Calculated properties

cubic SiC (3C, F-43m) doped with 4.5×10²⁰ cm⁻³ In (0.926% of the Si sites), periodic dopants in charge state q = 0, undoped lattice parameters from r2SCAN, w/o SOC by TASK on r2SCAN geometries (remark: not checked against measurements; its carriers are neither clearly free nor bound; the valence band edge is ill-defined) → percentage indium character of the dopant-induced in-gap band in the majority spin channel 7 %